Simulation summary

We ran DFT-r2SCAN on an O atom (neighbours Ga at 1.88 Å (which has 4 O), Ga at 1.92 Å (5 O), In at 2.11 Å (4 O); 3.41 Å from the defect) at an O vacancy (charge 0; the missing O was bonded to 2 In and 2 Zn; nearest metals In at 1.8 Å, In at 2.2 Å, Zn at 2.5 Å and Zn at 2.6 Å) in low-density a-InGaZnO₄ (ρ = 5.24 g/cm³) (remark: not checked against measurements; a learned potential made the glass; with the core hole its sign may differ) and found that its initial-state chemical shift of the O 1s binding energy from its mean in the defect-free film is 0.02 eV and its ΔE_B(O 1s, initial state) with respect to the same site in the defect-free cell is -1.10 eV.
When a C atom (bonded to F and 2 C, and to Cu of the surface; one of 2 alike) of intact adsorbed hexafluorobutadiene on adsorbate-free Cu(111) (coverage 1.14 per nm²) is calculated with PBEsol ΔSCF on r2SCAN+rVV10 geometries (remark: its lab check passed, but had no case like this), the carbon 1s electron binding energy below the Fermi level after calibration against a single experimental peak is 286.29 eV.